HISS+SOC run on rhombohedral BaPtZnIn(11-20) slab [R3m, rhombohedral], t_film = 9.0 Å finished: work function φ = 3.2 eV
HSEsol run on Ba3Ag2Sn2, (001)-oriented slab, approximately 8 Å thick, indexed in the ordered unit cell, with In on the outermost Sn sites finished: work function φ = 2.6 eV
DFT (r2SCAN) run on monoclinic Pd3Ni2(010) slab [C2/c, monoclinic], t_film = 13.1 Å finished: work function φ = 4.5 eV
DFT (r2SCAN) run on tetragonal CaCu2Al2(100) slab [P4/nmm, tetragonal], t_film = 8.3 Å finished: work function φ = 3.9 eV
DFT (r2SCAN) run on TiCoNi2Al2, (010)-oriented slab, ~12 Å thick, indexed on the ordered crystal's axes finished: work function φ = 4.9 eV
DFT (r2SCAN) run on orthorhombic Ta2MoN3(010) slab [Pmc21, orthorhombic], t_film = 8.9 Å finished: work function φ = 4.8 eV
r2SCAN+D3(BJ)+SOC run on NbRu3Ge2 [P4/mmm], (110) surface, 6.3 Å film finished: work function φ = 4.5 eV
MGGAC run on SrMg5In6, (010)-oriented slab, film thickness ca. 7 Å, Miller indices {110} in the underlying tetragonal lattice, Ga substitution at the outermost In positions finished: work function φ = 3.8 eV
DFT (PBEsol) run on Ti2GaN MAX phase(10-10) slab, t_film = 10.3 Å finished: work function φ = 3.9 eV
AM05 run on PtZn3 [I4/mmm], (100) surface, 9.5 Å film finished: work function φ = 3.7 eV
DFT (r2SCAN) run on tetragonal Ru4AuAl5(110) slab [P4/mmm, tetragonal], t_film = 8.6 Å finished: work function φ = 4.8 eV
r2SCAN+D3(BJ) run on monoclinic ordered HfSe0.5Te1.5 [Pm, monoclinic], 2D form, 3L finished: work function φ = 4.9 eV